Calculated properties

- Al2Se3 (Pna21), -0.8% uniaxial strain along [100]: GW (G0W0 from r2SCAN) calculated minimum vertical band gap 2.164 eV [measured: unstrained Al2Se3 (defect wurtzite, P63mc): band gap 3.1 eV (300 K)]